With r2SCAN+rVV10, we obtain for MgZn3S4 (P-43m) a ρ_calc of 3.60 g/cm^3, a decomposition energy (negative if stable) of 27 meV atom⁻¹ and an E_coh per atom of 3.52 eV per atom.

With DFT (r2SCAN), we obtain for AcAs5 (P21/m) a ρ_calc of 6.47 g/cm^3, a decomposition energy (negative if stable) of 1 meV atom⁻¹ and an E_coh per atom of 3.58 eV per atom.

Calculations on Ce2InGe2 (P4/mbm) with DFT (r2SCAN) yield a ρ_calc of 7.15 g/cm^3, a decomposition energy (negative if stable) of -2 meV atom⁻¹, an E_coh per atom of 4.41 eV per atom and a D(EF) of 0.56 per eV per atom.

Calculations on MgIn2S4 (Fd-3m) with r2SCAN+rVV10 yield a ρ_calc of 4.07 g/cm^3, a decomposition energy (negative if stable) of -10 meV atom⁻¹ and an E_coh per atom of 3.83 eV per atom. Experiment gives MgIn2S4 (Fd-3m) a density of 4.132 g/cm³ (spinel, X-ray density).

With r2SCANh, we obtain for Mg15NiS16 (Im-3m) a ρ_calc of 2.80 g/cm^3.

With r2SCAN+rVV10, we obtain for Al2SbAs (I-42d) a ρ_calc of 4.04 g/cm^3, a decomposition energy (negative if stable) of 18 meV atom⁻¹ and an E_coh per atom of 3.74 eV per atom.

Calculations on GeW7S16 (P-6m2) with HSE06+D3 yield a ρ_calc of 7.55 g/cm^3 and a decomposition energy (negative if stable) of 171 meV atom⁻¹.

Calculations on Ta2W3 (I4/mmm) with DFT (r2SCAN) yield a ρ_calc of 18.25 g/cm^3, a decomposition energy (negative if stable) of 38 meV atom⁻¹, an E_coh per atom of 8.04 eV per atom and a D(EF) of 0.48 per eV per atom.

With DFT (r2SCAN), we obtain for Ti3InO (Pm-3m) a ρ_calc of 6.15 g/cm^3, a decomposition energy (negative if stable) of 52 meV atom⁻¹, an E_coh per atom of 5.09 eV per atom and a D(EF) of 0.63 per eV per atom.

With DFT (r2SCAN), we obtain for AgSi31B16P16 (C2) a ρ_calc of 2.79 g/cm^3, a decomposition energy (negative if stable) of 88 meV atom⁻¹ and an E_coh per atom of 4.85 eV per atom.

With r2SCAN+rVV10, we obtain for K2NiF4-type Ba2ZrS4 a ρ_calc of 4.23 g/cm^3, a decomposition energy (negative if stable) of -2 meV atom⁻¹ and an E_coh per atom of 5.50 eV per atom.

With r2SCAN+rVV10, we obtain for Ca4ZrN4 (P-1) a ρ_calc of 3.38 g/cm^3, a decomposition energy (negative if stable) of 2 meV atom⁻¹ and an E_coh per atom of 5.15 eV per atom.

With DFT (r2SCAN), we obtain for GaMo4Se4S4 (F-43m) a ρ_calc of 5.76 g/cm^3, a decomposition energy (negative if stable) of -22 meV atom⁻¹ and an E_coh per atom of 4.48 eV per atom.

With DFT (r2SCAN), we obtain for Ta3Co3C (Fd-3m) a ρ_calc of 13.41 g/cm^3, a decomposition energy (negative if stable) of 57 meV atom⁻¹, an E_coh per atom of 6.82 eV per atom and a D(EF) of 0.95 per eV per atom.

Calculations on Ag16BiGa8Al7Te32 (I-4) with r2SCAN+rVV10 yield a ρ_calc of 5.72 g/cm^3, a decomposition energy (negative if stable) of 15 meV atom⁻¹ and an E_coh per atom of 3.18 eV per atom.

Calculations on Y3InS6 (Cmc21) with r2SCAN+rVV10 yield a ρ_calc of 4.08 g/cm^3, a decomposition energy (negative if stable) of 20 meV atom⁻¹ and an E_coh per atom of 5.41 eV per atom.

With r2SCAN+rVV10, we obtain for ScMoO2 (P2/c) a ρ_calc of 5.45 g/cm^3, a decomposition energy (negative if stable) of 437 meV atom⁻¹, an E_coh per atom of 6.39 eV per atom and a D(EF) of 0.28 per eV per atom.

With r2SCAN+U+rVV10, we obtain for Cs2MnCl4F2 (I4/mmm) a ρ_calc of 3.51 g/cm^3 and a decomposition energy (negative if stable) of 31 meV atom⁻¹.

Calculations on Pt3Si2 (Cmcm) with DFT (PBEsol) yield a ρ_calc of 14.37 g/cm^3, a decomposition energy (negative if stable) of 50 meV atom⁻¹ and a D(EF) of 0.32 per eV per atom.

Calculations on ScHf3Si4 (Pm) with r2SCAN+rVV10 yield a ρ_calc of 8.45 g/cm^3, a decomposition energy (negative if stable) of 14 meV atom⁻¹, an E_coh per atom of 6.31 eV per atom and a D(EF) of 0.40 per eV per atom.

Calculations on Sc5S7 (C2/m) with r2SCAN+rVV10 yield a ρ_calc of 3.25 g/cm^3, a decomposition energy (negative if stable) of 40 meV atom⁻¹, an E_coh per atom of 5.73 eV per atom and a D(EF) of 0.17 per eV per atom.

With DFT (r2SCAN), we obtain for ScTaO4 (Cmmm) a ρ_calc of 6.76 g/cm^3, a decomposition energy (negative if stable) of 52 meV atom⁻¹ and an E_coh per atom of 7.32 eV per atom.

Calculations on coesite (SiO2) with DFT (r2SCAN) yield a ρ_calc of 2.90 g/cm^3, a decomposition energy (negative if stable) of 14 meV atom⁻¹ and an E_coh per atom of 6.46 eV per atom. When SiO2 (C2/c) is measured, the density is 2270 kg/m³ (α tridymite) and the cohesive energy is 6.3685 eV per atom (coesite, 0 K).

With r2SCAN+U+rVV10, we obtain for Zn2V4O9 (P1) a ρ_calc of 5.30 g/cm^3.